Computed values

| Formula | Space group | Case | Method | Electronic density of states near the Fermi level (within about 0.4 eV) [states/eV per atom] |
|---|---|---|---|---|
| monoclinic Lu6N2O3 | No. 12 | -0.75% biaxial strain in the (100) plane | hybrid DFT (HSE06) | 0.281 |
| monoclinic Ag8Bi2Sb | No. 12 | - | MS0 | 0.289 |
| orthorhombic ordered Hf0.125Zr0.125Ti0.75N | No. 69 | - | DFT (LDA) | 0.401 |
| monoclinic Fe4Mo3NbTi4 | No. 10 | at 8 GPa | DFT-PBEsol | 1.060 |
| orthorhombic B4Mo3V | No. 36 | Cmc21 order with 40% unlike pairs | DFT (LDA) | 0.528 |
| monoclinic Au8TlZn2 | No. 12 | - | DFT-PBEsol | 0.276 |
| trigonal Cu2Mg3P4Zn2 | No. 164 | -0.8% uniaxial strain along [11-20] | AM05 | 0.066 |
| trigonal Al5Mo | No. 150 | - | DFT-PBEsol | 0.235 |